Calculated properties

Mo2SnP [Pmn21]
functional: DFT (r2SCAN)
ΔE_f: -0.15 eV atom⁻¹

tetragonal Ga5P4Sb [I-4m2, tetragonal]
functional: hybrid DFT (HSE06)
ΔE_f: -0.42 eV atom⁻¹

tetragonal intermetallic InAl2 [I4/mmm, tetragonal]
functional: DFT (PBEsol)
ΔE_f: 0.11 eV atom⁻¹

cubic iridium germanide (IrGe2) [Fm-3m, cubic]
functional: r²SCAN+rVV10
ΔE_f: -0.21 eV atom⁻¹

V2TiMoSi4 [Pmm2]
functional: hybrid DFT (HSE06)
remark: doubtful: it relaxed to a cell whose proportions differ from the given one's by over 8%
ΔE_f: -0.37 eV atom⁻¹

orthorhombic In4Sb3Se [Pmm2, orthorhombic]
functional: r²SCAN+SOC
ΔE_f: -0.15 eV atom⁻¹

monoclinic Ga2Ag2Te3S [C2, monoclinic]
functional: DFT (r2SCAN)
ΔE_f: -0.40 eV atom⁻¹

tetragonal copper bismuth sulfide (Cu3BiS4) [I-42m, tetragonal]
functional: r²SCAN+SOC
ΔE_f: -0.28 eV atom⁻¹